Within r2SCAN+rVV10, P-3m1 ZrS2(0001) on Pmmn CrSBr(001) is found to have a W_sep of 0.198 J m-2, a shortest distance across the interface of 3.47 Å and an interface dipole of 0.0729 eV.
Within r2SCAN+rVV10 with HSE06 band edges, HfMo2 (100) on SrBi2Ta2O9 (100) (remark: this method failed a lab check: a barrier's change between two metals on one substrate) is found to have an electron Schottky barrier of 0.741 eV and a hole Schottky barrier of 2.99 eV.
Pm-3m TmMg(110) on I41/amd HfSiO4(101) was studied in r2SCAN+rVV10, where its shortest distance across the interface equals 2.19 Å and its interface dipole equals 1.76 eV.
Ti (10-11) on AlGaN2 (010) [wurtzite (10-10)] was studied in r2SCAN+rVV10 with HSE06 band edges (remark: this method failed a lab check: a barrier's change between two metals on one substrate), where its electron Schottky barrier equals 2.00 eV and its hole Schottky barrier equals 2.39 eV.